DFT results

* GaP, Si-Te pair (Si_Ga–Te_P): r2SCAN (+2/0) transition level above the valence band 1.21 eV